First-principles data

RPBE gives a single Pb atom adsorbed on Al(100) (remark: the same calculation in r2SCAN+rVV10 missed its lab check on barriers) an activation energy for adatom hopping along the easiest direction of 0.458 eV.

PBEsol predicts that Ni/Cu(100) (single adatom, 1.5% biaxial compression) (remark: not checked against measurements) has an activation energy for adatom hopping along the easiest direction of 0.814 eV and an activation energy for adatom exchange with a surface atom of 0.972 eV.

PBEsol gives an isolated Ir adatom on Ag(111) under 1.5% biaxial tensile strain (remark: not checked against measurements; functionals disagree on its spin) an activation energy for adatom hopping along the easiest direction of 0.064 eV.

r²SCAN+rVV10 gives Mn/Ru(0001) (single adatom, 1.5% biaxial compression) (remark: not checked against measurements) an activation energy for adatom hopping along the easiest direction of 0.134 eV.

r²SCAN+rVV10 gives a single B atom adsorbed on Re(0001) (remark: this method missed its lab check on barriers) an activation energy for adatom hopping along the easiest direction of 0.515 eV.

RPBE gives a single H atom adsorbed on Os(0001) (remark: the same calculation in r2SCAN+rVV10 missed its lab check on barriers) an activation energy for adatom hopping along the easiest direction of 0.102 eV.

RPBE gives a single N adatom on Hf(0001) (remark: the same calculation in r2SCAN+rVV10 missed its lab check on barriers; the program warned about an electronic state; the slab's magnetism may be an artefact) an activation energy for adatom hopping along the easiest direction of 1.020 eV.

r²SCAN+rVV10 predicts that a single Mo atom adsorbed on Ta(100) (remark: this method missed its lab check on barriers) has an activation energy for adatom hopping along the easiest direction of 1.319 eV.

r²SCAN+rVV10 predicts that a single Sn atom adsorbed on Mg(0001) (remark: this method missed its lab check on barriers) has an activation energy for adatom hopping along the easiest direction of 0.044 eV.

r²SCAN+rVV10 predicts that a single Hf adatom on bare α-Al2O3(0001) (remark: this method missed its lab check on barriers; a lower route may have been missed; the adatom is metastable, as it's lower once it enters or rearranges the surface; it may sink or react before it hops) has an activation energy for adatom hopping along the easiest direction of 1.383 eV.

rev-vdW-DF2 gives a single Nb atom adsorbed on monolayer MoSe₂ (remark: the same calculation in r2SCAN+rVV10 missed its lab check on barriers; a closer site of lower spin may have been missed) an activation energy for adatom hopping along the easiest direction of 0.657 eV.

rev-vdW-DF2 predicts that H₁ on the siloxane-bridged α-quartz SiO₂(0001) surface (remark: the same calculation in r2SCAN+rVV10 missed its lab check on barriers; the search for paths was incomplete) has an activation energy for adatom hopping along the easiest direction of 0.005 eV.

PBEsol gives a single Zr adatom on Ti(0001) (remark: the same calculation in r2SCAN+rVV10 missed its lab check on barriers; the program warned about an electronic state) an activation energy for adatom hopping along the easiest direction of 0.088 eV.

r²SCAN+rVV10 predicts that a single Au atom adsorbed on Zr(0001) (remark: this method missed its lab check on barriers; the slab's magnetism may be an artefact) has an activation energy for adatom hopping along the easiest direction of 0.148 eV.

r²SCAN+rVV10 predicts that a single H atom adsorbed on Rh(110) (remark: this method missed its lab check on barriers; the slab's magnetism may be an artefact) has an activation energy for adatom hopping along the easiest direction of 0.181 eV.

PBEsol gives a single Ag adatom on monolayer h-BN under 3% of biaxial tension (remark: the same calculation in r2SCAN+rVV10 missed its lab check on barriers; the search for paths was incomplete) an activation energy for adatom hopping along the easiest direction of 0.027 eV.